{"compound": "Ni7 Si2 Sn2", "space_group": "P3m1", "system": "(2+2) SL", "method": "optB88-vdW", "average DOS within approximately ±0.4 eV of the Fermi level [states/eV per atom]": 0.582}
{"compound": "Ge4 Ni1 Pd2 Pt1", "space_group": "Pm", "system": "(1+1) SL", "method": "PBEsol", "average DOS within approximately ±0.4 eV of the Fermi level [states/eV per atom]": 0.297}
{"compound": "NiAuMgZn", "space_group": "P4/mmm", "system": "2 + 2 superlattice", "method": "LDA", "average DOS within approximately ±0.4 eV of the Fermi level [states/eV per atom]": 0.419}
{"compound": "ordered Hf0.5Ti0.5Si", "space_group": "P21/m", "method": "LAK", "average DOS within approximately ±0.4 eV of the Fermi level [states/eV per atom]": 0.314}